Within r2SCAN+rVV10, cubic Li3Se4Ta [P-43m] is found to have a calculated Kane energy of the transition across the least direct gap of 0.00 eV.